Simulation summary

Crystal, Space group, Case, Theory, Remark, Result
W in place of one Ni atom 1.4 Å below the Al-terminated NiAl(100) surface, -, -, BEEF-vdW on rescaled rev-vdW-DF2 geometries, the same calculation in rev-vdW-DF2 missed its lab check on pure metals, segregation energy relative to the equivalent site 4.3 Å below the surface (negative if this site is favored) -0.78 eV
cubic hafnium nitride, Fm3̄m, "F replacing N at the metal-centered coherent twin boundary (cations on the twin plane), (111),", RPBE on r²SCAN geometries, not checked against measurements; the reference site may not be converged, "segregation energy at the site closest to the fault plane (negative = bound) -0.004 eV; ΔE_seg (most favorable site near the fault, negative = segregation favored) -0.015 eV"